Calculated properties

Q: What does PET-OMAD-S (machine-learned potential) give for chalcopyrite ZnSiP2 (ε_biax = +2% in the (100) plane)?
A: The energy relative to the unstrained structure is 6.567 meV/atom and the average in-plane normal stress (+ tensile, − compressive) is 2.728 GPa.

Q: What does SevenNet-l3i5 (machine-learned potential) give for Sr2AsCl (R-3m) (ε_biax = +1% in the (0001) plane)?
A: The energy relative to the unstrained structure is 1.001 meV/atom and the average in-plane normal stress (+ tensile, − compressive) is 0.503 GPa.

Task: estimate the WC result for Ca4PCl5 (C2/m) (under uniaxial strain of -2% in the [100] direction).
Answer: energy relative to the unstrained structure 2.290 meV/atom and axial stress under uniaxial loading (tensile positive) -1.399 GPa

Task: estimate the rVV10 result for Ag2ZrCl6 (R-3) (ε_biax = +1% in the (0001) plane).
Answer: energy relative to the unstrained structure 0.595 meV/atom and average in-plane normal stress (+ tensile, − compressive) 0.359 GPa

Task: estimate the LDA result for PbTi2SnO6 (Amm2) (+3.6% biaxial strain in (001), no Poisson relaxation) (remark: doubtful: it relaxed to a cell whose proportions differ from the given one's by over 8%).
Answer: energy relative to the unstrained structure 32.83 meV/atom and average in-plane normal stress (+ tensile, − compressive) 10.82 GPa

Q: What does SCAN+rVV10 give for alpha-HgS (under uniaxial strain of -0.75% in the [0001] direction)?
A: The energy relative to the unstrained structure is 0.171 meV/atom and the axial stress under uniaxial loading (tensile positive) is -0.283 GPa.

Task: estimate the GGA-PBEsol result for Ta3NbCo4Ge4 (P-43m) (under uniaxial strain of -0.5% in the [110] direction).
Answer: energy relative to the unstrained structure 0.329 meV/atom and axial stress under uniaxial loading (tensile positive) -1.407 GPa

Task: estimate the SevenNet-l3i5 (machine-learned potential) result for NaAgF6 (R-3) (under uniaxial strain of +2% in the [1-100] direction).
Answer: energy relative to the unstrained structure 0.111 meV/atom and axial stress under uniaxial loading (tensile positive) 0.140 GPa

Q: What does HISS give for Ti4RuPd (P4/mmm) (ε_biax = -2% in the (001) plane)?
A: The energy relative to the unstrained structure is 10.14 meV/atom and the average in-plane normal stress (+ tensile, − compressive) is -5.347 GPa.

Task: estimate the MS-PBEl result for chalcopyrite CuGaS2 (+1.5% biaxial strain in (001), no Poisson relaxation).
Answer: energy relative to the unstrained structure 3.377 meV/atom and average in-plane normal stress (+ tensile, − compressive) 2.396 GPa

Q: What does r²SCAN give for Fr2WOCl5 (I4mm) (ε_biax = +2% in the (001) plane)?
A: The energy relative to the unstrained structure is 1.395 meV/atom and the average in-plane normal stress (+ tensile, − compressive) is 0.287 GPa.

Task: estimate the HSE result for Cu2ZnSnSe3Te (Cm) (+2.4% biaxial strain in (001), no Poisson relaxation).
Answer: energy relative to the unstrained structure 10.38 meV/atom and average in-plane normal stress (+ tensile, − compressive) 2.654 GPa